{"formula": "Ag4Al5", "sg": "P-1", "xc": "EAM (force field)", "remark": "without LO-TO splitting", "highest optical phonon frequency at Γ [cm-1]": 255}